Calculated properties

Within r²SCAN, oxygen segregated at the Cu(111)∥Mo(110) coincidence interface (energetically preferred interstitial position, 1.11 nm² per solute atom, surface-cell ratio 10:8, rotation angle 5.3°, 0.3% and -1.7% strain applied to Mo) (remark: not checked against measurements; an idealized interface, with no sites tried inside the Mo) is found to have an energy change on moving the solute from an interstitial site in bulk Cu to the segregation site of -1.61 eV.
A bismuth-for-silicon substitution in sinoite (disilicon dinitride oxide) (minimum-energy configuration at every charge state) was studied in HSE (remark: a doubtful state; the supercell may bias an open shell's anisotropy; not checked against measurements), where its ε(0/-1) − E_VBM at ΔV/V = -1.5% (hydrostatic) equals 2.544 eV, its ε(0/-1) − E_VBM at ΔV/V = +1.5% (hydrostatic) equals 2.426 eV, its defect level E(0/-1) − E_v, (001) biaxial strain of -2% equals 2.712 eV, its defect level E(0/-1) − E_v, (001) biaxial strain of +2% equals 2.359 eV, its (0/-1) charge transition level above the VBM at -1% strain under uniaxial stress along [100] equals 2.536 eV and its (0/-1) charge transition level above the VBM at +1% strain under uniaxial stress along [100] equals 2.417 eV.
the protolytic equilibrium [Hf(C3H2O4)2(H2O)3] ⇌ [Hf(C3H2O4)2(OH)(H2O)2]⁻ + H⁺ in aqueous medium (ligand, in any protonation state: malonate) was studied in r2SCAN-D4/SMD//B3LYP-D4 with no outer waters and a literature proton hydration energy (remark: the same calculation in ωB97M-V/SMD missed its lab check; the method's mean absolute error on like measurements is 4.0 log units), where its pKa value at 25 °C equals 0.0.
Within rev-vdW-DF2, CH2CH2I(ads) on I-precovered Ir(111) with an I areal density of 4.8 × 10^14 cm⁻² (supercell area of 1.03 nm²) (remark: this method missed its lab check on clean surfaces) is found to have a formation energy w.r.t. CH4(g) + HI(g) + H2(g) of 1.16 eV and a weakening of adsorption relative to the clean surface (positive if weaker) of 0.75 eV.
A defect pair of an arsenic-for-nitrogen substitution and a boron-for-gallium substitution in wurtzite gallium mononitride [P6_3mc] (charge +1, spin 1/2, about Cs symmetry, nucleus: Ga with 4 N at 1.95 to 2.10 Å, 3.12 Å from the atom with the most spin) was studied in HSE, where its e²qQ/h for ⁶⁹Ga equals 21.1 MHz, its η_EFG equals 0.75, its net unpaired spin inside the atomic Voronoi polyhedron equals -0.001 electrons, its net s-electron spin within the atom's projector augmented-wave sphere equals -0.001 electrons, its p-projected spin magnetization within the atom's PAW sphere equals 0.001 electrons and its integrated d spin density inside the atomic PAW sphere equals 0.001 electrons.
*N2O → *NO + *N on Ru(0001) predosed with chlorine to 5.9 atoms nm⁻² (supercell area of 1.02 nm²) was studied in RPBE//rev-vdW-DF2, where its reaction barrier measured from the adsorbed reactant equals 0.43 eV, its reverse activation barrier from the separately adsorbed products equals 2.10 eV, its transition-state level on the energy profile, with the gas-phase reactant as zero equals 0.27 eV and its transition-state energy relative to that on the clean surface, both referenced to the gas phase equals 0.42 eV.
The recoil ejection of H from the surface of initially clean asymmetric-dimer Si(100)-p(2×2) with HCl added to a coverage of 3.4 × 10¹⁴ cm⁻² (1.18 nm² slab at 0 K, H launched along the outward normal from 0.52 Å below the top atom, 1 bond to substrate Si) was studied in HSE06 on r2SCAN geometries (remark: the same calculation in r2SCAN missed its lab check on differences between elements' cohesive energies), where its energy to remove a neutral H atom to infinity without relaxation equals 3.50 eV.
An O atom (bonded to 2 In and 1 Zn; 3.12 Å from the defect) at an O vacancy with one H 2.2 Å away (charge -1; as H on metal; the missing O was bonded to 1 In and 3 Zn; the metals nearest to the vacant site are Zn at 1.5 Å, In at 1.9 Å, Zn at 2.4 Å, Zn at 2.5 Å and Zn at 3.7 Å) in amorphous In-Ga-Zn oxide (In:Ga:Zn = 2:1:2) was studied in HSE06 on r2SCAN geometries (remark: such values missed their lab check; a learned potential made the glass; metals trap two of the electrons, and in HSE06 such forms are almost never as stable as charge +1), where its ¹⁷O QCC (C_Q) equals 4.50 MHz.
Within RPBE on r2SCAN geometries, vacancy-mediated zinc diffusion in ZrC (zirconium(IV) carbide) [Fm-3m] (replacing zirconium, with a zirconium-site vacancy as its partner) (remark: not checked against measurements) is found to have a vacancy–solute binding energy, positive for attraction of 3.05 eV.
the gas-phase ion-pair formation e⁻ + TaF4(SMe) → TaF3(SMe)⁺ + F⁻ + e⁻ was studied in CCSD(T)//ωB97X-D3(BJ) (remark: not checked against measurements), where its thermochemical threshold at 0 K equals 9.60 eV.
Within HISS, a defect pair of a calcium-for-hafnium substitution and interstitial fluorine in monoclinic hafnium(IV) oxide (total spin moment of 1 μB in the -2 charge state and 0 μB in the -3 charge state, with a metastable structure in the -3 charge state) (remark: one charge is never the lowest (negative U); this method missed its lab check) is found to have a (2-/3-) defect level above the top of the valence band of 2.87 eV and a (2-/3-) defect level below the bottom of the conduction band of 3.71 eV.
Within ωB97M-V/SMD//B3LYP-D4, the intermediate in the aqueous cleavage of the Si-O bond of Si(CH2OH)(OH)2-OSiH3 (a cluster model of a low-k film or a silane's monolayer) by OH⁻ (3 further explicit waters, etchant at 1 mol/L, associative path; at this point: adduct) is found to have a Si(central)–O(leaving) Wiberg index of 0.53, an IAO partial charge of the central Si of 1.75 e and an intrinsic atomic orbital (IAO) charge of the departing oxygen of -1.04 e.